Computed values

Na2HfBrI5 [I4mm]; PET-MAD-S 1.6 (machine-learned potential); E_f -1.39 eV/atom
InGaBP3 [Imm2]; DFT-r2SCAN; electron band mass 0.34 m_e
TiAu2Zn [I4/mmm], on the lattice of TiPd2Zn; DFT-HSE06; electronic DOS in a window of about ±0.2 eV centered on the Fermi energy 0.489 states/eV per atom; Fermi-surface average of vF 4.270 10⁵ m/s
GaNi4Sc [Cmmm]; HSE03; electronic DOS in a window of about ±0.2 eV centered on the Fermi energy 0.407 states/eV per atom
Ba3AlO5 [I4/mcm]; SCAN (remark: doubtful: it includes the strain energy of another functional's geometry); E_f -2.92 eV/atom
AlZn3 [P63/mmc]; DFT-r2SCAN; E_f 0.07 eV/atom
MoVTa2 [Fm-3m]; DFT-PBEsol; lowest optical phonon frequency at Γ (imaginary shown as negative) 153.2 1/cm
MgB2SiN4 [I-42m]; DFT-PBEsol; elastic constant C33 466.1 GPa; elastic constant C44 197.5 GPa; Voigt-Reuss-Hill Poisson ratio ν_VRH 0.244; vL (polycrystal) 11.93 km s⁻¹; transverse wave speed cT in a polycrystalline solid 6.937 km s⁻¹; Debye temperature from elastic wave velocities 1143 K
ordered Rb0.5Na0.5ZnP [P4mm]; DFT (LDA) (remark: without LO-TO splitting); top zone-centre optical mode 305 1/cm
ordered Sr2SeBr0.5Cl1.5 [Cm], lattice fixed to that of Sr4Te2BrCl3; DFT-r2SCAN; lowest optical phonon frequency at Γ (imaginary shown as negative) 51.57 1/cm; average ε∞ 3.412; n∞ (orientational average) 1.847
Cd7Se5Te2 [R-3m]; PET-MAD-S 1.6 (machine-learned potential); incompressibility 59 GPa
Hg2Mg4Te3S3 [P1]; PET-OMAD-S (machine-learned potential); transverse wave speed cT in a polycrystalline solid 1.666 km s⁻¹; Debye temperature from elastic wave velocities 183.6 K
CdBaO2 [R-3m]; mTASK; electron band mass 0.34 m_e
IrAs2 [P21/c], lattice fixed to that of CoAs2; evGW0@r2SCAN; theoretical smallest valence-to-conduction band gap at the same k-point 1.822 eV
Ga3Pd2Ca [P6/mmm]; DFT-PBEsol; ρ(300 K) 22.9 μΩ-cm
CoAg5 [P4/mmm]; MACE-MPA-0 (machine-learned potential); Hill-averaged shear modulus GH 31.29 GPa; polycrystalline Young's modulus (Hill) 84.36 GPa; elastic constant C11 157.9 GPa; elastic constant C12 46.61 GPa; elastic constant C13 79.46 GPa; elastic constant C33 108.1 GPa